With r2SCAN, we obtain for CaAu$_{11}$Ga in C2/m, monoclinic a σ$_{abs}$/V for a small spherical nanoparticle in water at λ = 400–700 nm of 26 μm²/μm³ and a σ$_{abs}$/V for a small spherical nanoparticle in water at λ = 700–1350 nm of 3.3 μm²/μm³.